- 2H-GeC, B4-type starting model: PBEsol isotropic aggregate V_P 8.125 km s⁻¹, aggregate shear-wave velocity V_S 5.093 km s⁻¹, θ_D from elastic constants 731.8 K
- TlAlSb2 (#115), same cell size and shape as InAlSb2: PBEsol (remark: without LO-TO splitting) maximum zone-center phonon frequency (no LO-TO splitting) 303 cm⁻¹
- Sn2S3Se (#156), ε_biax = -1% in the (0001) plane: PBEsol+D3(BJ) cell volume per atom 21.6 Å^3/atom
- BaPbHf2O6 (#123): r2SCAN+SOC computed energy band gap 3.14 eV
- HfSi5Ge6 (#156): PET-MAD-S 1.6 (machine-learned potential) (remark: without LO-TO splitting) maximum zone-center phonon frequency (no LO-TO splitting) 404 cm⁻¹
- In2TeS (#46), ε_biax = -1.2% in the (001) plane: PET-MAD-S 1.6 (machine-learned potential) cell volume per atom 29.6 Å^3/atom
- TiNbN2 (#25): r2SCAN unit cell dimension a 2.784 Å, lattice parameter b 2.922 Å, c lattice constant 5.074 Å, density ρ 6.789 g/cc, mean NN distance 2.178 Å, shortest Nb–X distance (X any atom) 2.189 Å
- YbGeP2 (#156), at p = 1 GPa: PBEsol (remark: doubtful) D(E) averaged from about 0.2 eV below to about 0.2 eV above E_F 0.332 states/eV per atom, mean carrier speed at the Fermi energy 3.132 10⁵ m/s
- TiZrC2 (#123): PBEsol (remark: without LO-TO splitting) maximum zone-center phonon frequency (no LO-TO splitting) 639 cm⁻¹
- SnSiO4 (#65), ε_biax = +1% in the (001) plane: PBEsol longest Si–X distance (X = first-shell neighbor) 1.863 Å, strain perpendicular to the (001) plane -0.635 %
- HfMoO5 (C2/m), Cm order with 86% unlike pairs: HSE06 (remark: doubtful: it includes the strain energy of another functional's geometry) relative energy vs. Pm ordering -85.87 meV/atom
- SnGeSeTe (#6): HSE06@PBE computed energy band gap 0.62 eV
- Ta2O5 (#65), +2% [010] uniaxial strain, lateral dimensions fixed: CHGNet 0.3.0 (machine-learned potential) lowest ω_opt(Γ) (< 0 if imaginary) -43.21 cm⁻¹
- Pt (#225): WC bulk elastic modulus 277 GPa [experiment: bulk modulus 278 GPa (compressibility)]
- Mg5HgO6 (#12): PBE avg. NN distance at the Hg site (6 neighbors) 2.356 Å
- Cr2P (#141): PBE (remark: doubtful) E_f 0.29 eV/atom
- zinc-blende CdSe (#216), uniaxially strained by +3% along [001]: bond-order (force field) strain energy per atom 3.254 meV/atom, uniaxial stress (+ tensile, − compressive) 1.299 GPa
- Ta2W3CrC6 (#8): r2SCAN (remark: doubtful) D(E) averaged from about 0.4 eV below to about 0.4 eV above E_F 0.438 states/eV per atom
- ZnSiN2 (P-6m2): PBE+D3(BJ) lowest ω_opt(Γ) (< 0 if imaginary) -223.8 cm⁻¹
- rock-salt ZrN (#225), uniaxially strained by -1.6% along [110]: PBEsol (remark: without LO-TO splitting) maximum zone-center phonon frequency (no LO-TO splitting) 513 cm⁻¹
- Ca2ZrSnO6 (#123): HSE06@PBE computed energy band gap 4.48 eV
- Ba4HfO6 (R-3c), +0.5% uniaxial strain along [0001]: SevenNet-l3i5 (machine-learned potential) cell volume per atom 19.0 Å^3/atom
- La2PtO4 (I4/mmm): SCAN (remark: doubtful) D(E) averaged from about 0.2 eV below to about 0.2 eV above E_F 0.154 states/eV per atom
- Al4TeSe2S (P3m1), on the lattice of Ga4TeSe2S: PBE+D3(BJ) bulk elastic modulus 34 GPa
- W3ReO12 (Pmm2): r2SCAN D(E) averaged from about 0.4 eV below to about 0.4 eV above E_F 0.138 states/eV per atom
- VCl2 (C2/m), +1.5% biaxial strain in the (001) plane: PBE+D3(BJ) unit cell dimension a 5.916 Å, lattice parameter b 3.636 Å, c lattice constant 5.724 Å, density ρ 3.288 g/cc, mean NN distance 2.456 Å, distance from vanadium to the closest atom in its first coordination shell 2.456 Å [experiment: unstrained VCl2 (P-3m1): density 3.09 g/cm³ (293 K)]
- InAlSb2 (P-4m2), +1.5% shear strain between [001] and [110]: HSE06@PBE computed energy band gap 1.27 eV
- PbSiO4 (#20): PBE density ρ 4.475 g/cc, mean NN distance 1.789 Å, unit cell dimension a 10.90 Å, lattice parameter b 10.94 Å, c lattice constant 7.456 Å, avg. NN distance at the Pb site (4 neighbors) 2.093 Å
- Cd5S2SeTe2 (#160), uniaxially strained by -0.75% along [0001]: HSE06 computed direct band gap 0.891 eV
- HfSiC2 (#160): LDA (remark: doubtful: the cell is unstable against strain in DFT) elastic tensor component C11 305.7 GPa, elastic tensor component C12 103.7 GPa, elastic tensor component C13 106.3 GPa, elastic tensor component C33 390.7 GPa, elastic tensor component C44 -13.03 GPa
- 27R-SiC, uniaxially strained by +1.6% along [11-20]: Vashishta (force field) strain energy per atom 2.662 meV/atom, uniaxial stress (+ tensile, − compressive) 5.104 GPa
- NiAs-type PtBi (#194): PBE D(E) averaged from about 0.2 eV below to about 0.2 eV above E_F 0.480 states/eV per atom, mean carrier speed at the Fermi energy 8.919 10⁵ m/s